Calculated properties

## Si2CO6 (C222)
DFT (PBE) results
remark: without LO-TO splitting
highest phonon wavenumber at q = 0 (without LO–TO splitting): 1238 cm^-1